Crystal; Case; Method; Density of states within about 0.2 eV of the Fermi energy [states/eV per atom]
tantalum disulfide; 2D form, double layer, interlayer rotation 180°, S–S eclipsed across the interface; rSCAN; 0.724
niobium disulfide; 2D form; r2SCAN+rVV10; 0.873